Relaxed structures from a DFT study of Cd on Ge's site in Ge (Fd-3m)

They can include metastable forms and reference structures, such as a clean host or a free molecule. Learned potentials proposed many of the starting structures, and made any amorphous part.

A periodic cell (CdGe255, charge -2), relaxed in r2SCAN:
256
Lattice="-11.352 11.352 11.352 11.352 -11.352 11.352 11.352 11.352 -11.352" pbc="T T T"
Ge 9.898 12.737 -9.899
Ge 8.508 8.517 -8.509
Ge 11.309 11.337 -8.499
Ge 8.499 14.148 -8.499
Ge 7.093 7.093 -7.094
Ge 12.77 7.1 -7.096
Ge 9.941 9.908 -7.07
Ge 7.069 12.779 -7.07
Ge 8.511 5.673 -5.671
Ge 14.186 5.678 -5.68
Ge 5.671 8.51 -5.672
Ge 11.346 8.493 -5.655
Ge 8.508 11.347 -5.678
Ge 5.655 14.185 -5.655
Ge 7.09 4.257 -4.256
Ge 12.772 4.256 -4.256
Ge 4.252 7.091 -4.252
Ge 7.093 9.932 -4.255
Ge 9.933 7.08 -4.242
Ge 4.241 12.772 -4.242
Ge 8.508 2.836 -2.837
Ge 14.195 2.84 -2.837
Ge 5.663 5.666 -2.828
Ge 11.351 5.666 -2.827
Ge 2.827 8.502 -2.828
Ge 8.511 8.51 -2.835
Ge 5.671 11.35 -2.835
Ge 2.827 14.19 -2.827
Ge 7.085 1.419 -1.418
Ge 12.774 1.424 -1.414
Ge 18.472 1.423 -1.414
Ge 4.231 4.253 -1.414
Ge 9.929 4.252 -1.414
Ge 15.617 4.257 -1.418
Ge 1.414 7.069 -1.414
Ge 7.09 7.094 -1.419
Ge 12.772 7.094 -1.418
Ge 4.255 9.928 -1.419
Ge 9.933 9.934 -1.42
Ge 1.413 12.767 -1.414
Ge 7.095 12.772 -1.42
Ge 4.255 15.611 -1.418
Ge 1.418 18.456 -1.418
Ge 8.508 0.001 -0.001
Ge 14.195 0.001 0.002
Ge 19.851 -0.015 0.042
Cd 0 2.837 0
Ge 5.662 2.838 0
Ge 11.351 2.838 0
Ge 17.041 2.838 0
Ge 2.852 5.691 0.042
Ge 8.508 5.675 0.002
Ge 14.195 5.675 -0.001
Ge -0.001 8.5 0
Ge 5.696 8.534 0.005
Ge 11.351 8.514 0
Ge 2.836 11.347 0.002
Ge 8.523 11.362 0
Ge -0.001 14.19 0
Ge 5.675 14.19 0
Ge 2.836 17.033 -0.001
Ge -0.001 19.88 0
Ge 1.414 -1.394 1.415
Ge 7.09 -1.418 1.419
Ge 12.772 -1.418 1.419
Ge 4.231 1.423 1.415
Ge 9.929 1.424 1.415
Ge 15.617 1.419 1.419
Ge 7.085 4.257 1.419
Ge 12.774 4.252 1.415
Ge -1.415 7.069 1.415
Ge 4.281 7.12 1.411
Ge 9.93 7.094 1.418
Ge 1.418 9.924 1.419
Ge 7.109 9.948 1.418
Ge -1.415 12.767 1.414
Ge 4.255 12.769 1.419
Ge 1.413 15.612 1.415
Ge -1.419 18.456 1.419
Ge 1.452 4.291 1.453
Ge 2.827 -2.826 2.828
Ge 8.511 -2.834 2.836
Ge 14.186 -2.842 2.841
Ge 5.663 0.01 2.828
Ge 11.351 0.01 2.828
Ge 17.03 -0.005 2.843
Ge 8.508 2.84 2.837
Ge 14.195 2.836 2.837
Ge 5.673 5.681 2.843
Ge 11.351 5.666 2.828
Ge -2.829 8.502 2.828
Ge 2.842 8.511 2.843
Ge 8.516 8.518 2.841
Ge 14.192 8.51 2.836
Ge 0.001 11.347 2.837
Ge 5.679 11.355 2.841
Ge -2.828 14.19 2.828
Ge 2.827 14.19 2.828
Ge -0.003 17.033 2.837
Ge 5.671 17.03 2.836
Ge 2.852 2.88 2.853
Ge 0.041 5.691 2.853
Ge 9.933 -1.404 4.242
Ge 1.414 1.423 4.232
Ge -1.415 4.253 4.232
Ge 12.769 7.08 4.242
Ge -4.243 12.772 4.242
Ge 4.241 15.608 4.242
Ge 7.093 -4.256 4.256
Ge 12.77 -4.258 4.262
Ge 4.252 -1.415 4.253
Ge 15.606 -1.42 4.258
Ge 7.09 1.419 4.256
Ge 12.772 1.42 4.256
Ge 4.281 4.248 4.282
Ge 9.93 4.256 4.256
Ge 15.613 4.257 4.256
Ge -4.254 7.091 4.253
Ge 1.41 7.12 4.282
Ge 7.096 7.096 4.258
Ge -1.42 9.928 4.256
Ge 4.257 9.935 4.258
Ge 9.932 9.934 4.262
Ge 1.417 12.769 4.256
Ge 7.095 12.771 4.262
Ge -1.419 15.611 4.256
Ge 8.508 -5.671 5.679
Ge 14.179 -5.686 5.689
Ge 5.671 -2.834 5.672
Ge 11.346 -2.817 5.656
Ge 2.827 0.01 5.664
Ge 8.511 0.003 5.672
Ge 14.186 -0.002 5.681
Ge -0.001 2.838 5.663
Ge 5.696 2.843 5.697
Ge 11.351 2.838 5.676
Ge -2.829 5.666 5.664
Ge 2.842 5.681 5.674
Ge 8.516 5.678 5.681
Ge 14.192 5.673 5.672
Ge -5.673 8.51 5.672
Ge 0.004 8.534 5.697
Ge 5.679 8.518 5.68
Ge 11.356 8.493 5.656
Ge -2.836 11.35 5.672
Ge 2.84 11.355 5.681
Ge 8.523 11.362 5.689
Ge -5.656 14.185 5.656
Ge -0.001 14.19 5.676
Ge 5.655 14.195 5.656
Ge 12.766 -7.099 7.121
Ge 4.254 -4.256 7.095
Ge 9.941 -4.232 7.07
Ge 1.418 -1.418 7.091
Ge 7.094 -1.417 7.095
Ge 12.77 -1.424 7.096
Ge -1.419 1.419 7.086
Ge 4.255 1.419 7.091
Ge 9.933 1.417 7.096
Ge -4.257 4.257 7.091
Ge 1.418 4.257 7.086
Ge 7.109 4.256 7.11
Ge 12.769 4.259 7.096
Ge -7.095 7.093 7.095
Ge -1.42 7.094 7.091
Ge 4.257 7.096 7.097
Ge 9.932 7.1 7.096
Ge -4.256 9.932 7.095
Ge 1.417 9.948 7.11
Ge 7.098 9.937 7.099
Ge 12.762 9.908 7.07
Ge -7.071 12.779 7.07
Ge -1.422 12.772 7.096
Ge 4.261 12.771 7.096
Ge 7.069 15.6 7.07
Ge 8.499 -8.472 8.5
Ge 5.678 -5.671 8.51
Ge 11.309 -5.661 8.5
Ge 2.834 -2.834 8.512
Ge 8.508 -2.841 8.51
Ge -0.003 0.001 8.509
Ge 5.671 0.003 8.512
Ge 11.349 -0.005 8.515
Ge -2.838 2.836 8.509
Ge 2.836 2.84 8.509
Ge 8.523 2.838 8.525
Ge -5.672 5.673 8.512
Ge 0.001 5.675 8.509
Ge 5.679 5.678 8.517
Ge 11.353 5.681 8.515
Ge -8.51 8.517 8.509
Ge -2.836 8.51 8.512
Ge 2.84 8.518 8.517
Ge 8.523 8.526 8.524
Ge -5.679 11.347 8.509
Ge -0.001 11.362 8.525
Ge 5.688 11.362 8.524
Ge -8.5 14.148 8.499
Ge 9.898 -7.061 9.899
Ge 7.069 -4.232 9.942
Ge 4.241 -1.404 9.934
Ge 9.933 -1.428 9.934
Ge 1.413 1.424 9.93
Ge 7.095 1.417 9.934
Ge -1.415 4.252 9.93
Ge 4.255 4.256 9.931
Ge 9.937 4.26 9.938
Ge -4.243 7.08 9.934
Ge 1.417 7.094 9.931
Ge 7.095 7.1 9.933
Ge -7.071 9.908 9.942
Ge -1.422 9.934 9.934
Ge 4.261 9.934 9.933
Ge 9.937 9.958 9.938
Ge -9.899 12.736 9.899
Ge 8.499 -5.661 11.31
Ge 5.655 -2.818 11.347
Ge -5.656 8.493 11.347
Ge -8.5 11.337 11.31
Ge 2.827 0.01 11.352
Ge 8.514 -0.005 11.351
Ge -0.001 2.838 11.352
Ge 5.675 2.838 11.352
Ge -2.828 5.666 11.352
Ge 2.827 5.666 11.352
Ge 8.514 5.681 11.354
Ge -0.001 8.514 11.352
Ge 5.655 8.493 11.357
Ge 7.12 -7.099 12.767
Ge 4.261 -4.258 12.771
Ge 1.417 -1.418 12.773
Ge 7.095 -1.424 12.771
Ge -1.415 1.424 12.775
Ge 4.255 1.42 12.773
Ge -4.257 4.256 12.773
Ge 1.413 4.252 12.775
Ge 7.095 4.259 12.77
Ge -7.097 7.1 12.771
Ge -1.419 7.094 12.773
Ge 4.241 7.08 12.77
Ge 7.069 9.908 12.763
Ge 5.688 -5.686 14.18
Ge 0.001 0.001 14.196
Ge 5.68 -0.002 14.188
Ge -2.838 2.84 14.196
Ge 2.836 2.836 14.196
Ge -0.003 5.675 14.196
Ge 5.671 5.673 14.193
Ge 4.257 -1.42 15.607
Ge 1.418 1.419 15.618
Ge -1.419 4.257 15.618
Ge 4.255 4.257 15.614
Ge 2.842 -0.005 17.031
Ge -0.001 2.838 17.042
Ge -1.415 1.423 18.473
Ge 0.041 -0.015 19.851
